Calculated properties

- TiTaSi₄(110) surface (F222), 8.3 Å film: PBE work function φ 4.21 eV
- tetragonal tungsten silicide(001) surface (I4/mmm), 3.9 Å film: WC work function φ 4.53 eV [measured: WSi2 (I4/mmm): work function 4.62 eV]
- Pb₂CGe(112̄0) surface (R3m), 9.9 Å film: LDA work function φ 4.07 eV
- CaBi2 (Cmcm), (001) surface, 9.0 Å film: PBEsol work function φ 3.64 eV
- MnP-type zirconium monotelluride(100) surface, 7.4 Å film: optB88-vdW work function φ 4.63 eV
- CoCu(112̄0) surface (P6̄m2), 5.0 Å film: PBEsol work function φ 3.91 eV
- Ta₃VSe₈ (C2/m), nanosheet, 2 layers: PBE+D3(BJ) work function φ 4.85 eV
- copper diselenide(010) surface (Pnnm), 12.2 Å film: PBE work function φ 5.04 eV
- MnCoPtNi(110) surface (Pmm2), 8.5 Å film: PBE work function φ 4.75 eV
- AgSb₂AlSe₅ (P3m1), nanosheet, 1 layer: rev-vdW-DF2 (remark: doubtful) work function φ 4.25 eV
- CuAl3 (R-3m), (010) surface, 8.4 Å film: PBE work function φ 3.95 eV
- SiWN₂(112̄0) surface (P3m1), 8.7 Å film: PBE work function φ 4.62 eV